Calculated properties

triclinic C₁₂H₁₄Cl₂N₂O₈ (space group #2)
functional: LDA
remark: doubtful: it includes the strain energy of another functional's geometry
formation energy from the elements: -0.24 eV per atom

UPdSb2 (space group P4/nmm)
functional: PBEsol
formation energy from the elements: -0.40 eV per atom

triclinic C₆H₂Al₂Cl₂O₄ (space group #2)
functional: r2SCAN
remark: doubtful: it includes the strain energy of another functional's geometry
formation energy from the elements: -1.02 eV per atom

monoclinic LiCdCl₃ (space group #12)
functional: PET-MAD-S 1.6+D3(BJ) (machine-learned potential)
formation energy from the elements: -1.62 eV per atom

monoclinic CaTiCl₅ (space group #15)
functional: vdW-DF2
remark: doubtful: it includes the strain energy of another functional's geometry
formation energy from the elements: -2.36 eV per atom

tetragonal Cu₂ZnVS₄ (space group #121)
functional: PET-OMat-S (machine-learned potential)
formation energy from the elements: -0.57 eV per atom

Mo3Se2S2 (space group C2/m)
functional: rSCAN
remark: doubtful: it includes the strain energy of another functional's geometry
formation energy from the elements: -0.62 eV per atom

tetragonal Sc₂ZrTiCo₄ (space group #123)
functional: r2SCAN
remark: doubtful
formation energy from the elements: -0.36 eV per atom